| compound | symmetry | case | theory | formation energy [eV per atom] |
|---|---|---|---|---|
| NaGeBr3 | Cmcm, #63 | - | r2SCAN+rVV10 | -1.03 |
| K2PdP2 | Cmcm | - | DFT (PBE) | -0.55 |
| Li5BiI2 | P3m1, #156 | - | r2SCAN+rVV10 | -0.94 |
| SrAl2Te4 | I422 | - | DFT (PBE) | -0.84 |
| B14Se2S3 | Cm, #8 | - | r2SCAN+rVV10 | -0.24 |
| LiTaS3 | C2/m | no spin | r2SCAN meta-GGA | -1.21 |
| Ti3SbN | Pm-3m | - | r2SCAN meta-GGA | -0.98 |
| TlCuCl2F | Cmme, #67 | - | r2SCAN+rVV10 | -1.25 |
| NaPF6 | R-3, #148 | - | r2SCAN0 | -3.07 |
| ThVN3 | Pnma, #62 | - | DFT (PBE) | -1.21 |
| GaOCl | Pmmn, #59 | - | r2SCAN+rVV10 | -1.80 |
| LuCo2Cr3S8 | R-3m, #166 | - | r2SCAN meta-GGA | -1.10 |
| CeV4Si2N2 | Cmmm, #65 | - | DFT (PBE) | -0.92 |
| MnFeIrO6 | P-31c, #163 | - | r2SCAN meta-GGA | -1.34 |
| VIBr | Pnma, #62 | - | r2SCAN meta-GGA | -1.03 |
| FeCoNi2 | P4/mmm, #123 | - | r2SCAN meta-GGA | -0.10 |